Calculated properties

With RPA@r2SCAN, we obtain for LiPbIrH6 (F-43m) a formation energy from the elements of -0.09 eV atom⁻¹.

With PET-OMat-S (machine-learned potential), we obtain for CuMgPd<sub>2</sub> (P4/mmm, tetragonal) a Voigt–Reuss–Hill shear modulus of 38.17 GPa, a Hill-averaged Young's modulus of 103.4 GPa, a stiffness matrix element C11 of 201.5 GPa, a stiffness matrix element C12 of 55.58 GPa, a stiffness matrix element C13 of 113.8 GPa and a stiffness matrix element C33 of 117.9 GPa.

With TASK, we obtain for Ag<sub>2</sub>CuPS<sub>4</sub> (I-4, tetragonal) a hole eff. mass (directional harmonic avg.) of 0.939 mₑ.

With PBEsol, we obtain for Mn<sub>3</sub>MoRu<sub>2</sub> (P4/mmm, tetragonal) (remark: doubtful; without LO-TO splitting) a highest optical phonon frequency at Γ of 268 cm-1.